Simulation summary

double perovskite AlSr₂SbO₆ was studied in r2SCAN, where its shear modulus equals 118 GPa, its Young's modulus equals 290 GPa, its negative ratio of transverse to axial strain equals 0.23, its density equals 5.94 g/cm3, its bulk modulus (K) equals 177 GPa and its universal anisotropy index (5G_V/GR + KV/KR − 6) equals 0.18.
Experimentally, Ba3V2O8 (R-3m) has an optical gap of 4.0 eV (rhombohedral, fundamental absorption boundary, optical absorption). barium orthovanadate [R-3m] was studied in GW (G₀W₀@r2SCAN), where its theoretical bandgap equals 6.15 eV.
NaLiHgSe2 [C2/m] was studied in r2SCAN+rVV10 shifted to the HSE06 gap, where its principal index of refraction at λ = 589 nm with vibration direction 22° from c equals 2.23, its refractive index nb at 589 nm equals 3.08 and its refractive index at 589 nm in a direction 30° from the a axis equals 3.16.
Within r2SCAN+rVV10, CsRb₂KCl₄ (cesium rubidium potassium chloride) [P2/m] is found to have a Rb–Cl nearest-neighbor distance of 3.22 Å, a K–Cl nearest-neighbor distance of 3.23 Å and a Cs–Cl nearest-neighbor distance of 3.36 Å.
Ti₄Ru₅Ga intermetallic [P4/mmm] was studied in r2SCAN, where its plasma frequency ωp equals 4.09 eV, its rms electron group velocity at EF equals 6.66 ×10⁵ m/s, its figure of merit ρ0λ equals 20.8 ×10⁻¹⁶ Ω m², its smallest principal plasma frequency equals 2.92 eV, its plasma frequency along the direction where it is highest equals 4.57 eV and its best-axis ρλ equals 17.3 ×10⁻¹⁶ Ω m².
Within r2SCAN, MnRhSi (manganese rhodium silicide) [P-62m] is found to have an ε″ (interband, 3 eV) of 19 and an ε″ (interband, 5 eV) of 8.1.
Within r2SCAN+U, MgZnV₄O₁₀ (magnesium zinc vanadium oxide) [Amm2] is found to have a shear modulus of 38.9 GPa, a Young's modulus of 105 GPa, a negative ratio of transverse to axial strain of 0.35, a density of 3.71 g/cm3, a bulk modulus (K) of 111 GPa and a universal anisotropy index (5G_V/GR + KV/KR − 6) of 1.9.
Ti₂FeB₂ (titanium iron boride) [Cmmm] was studied in r2SCAN, where its B–B nearest-neighbor distance equals 1.78 Å, its Fe–B nearest-neighbor distance equals 2.26 Å and its Ti–B nearest-neighbor distance equals 2.33 Å.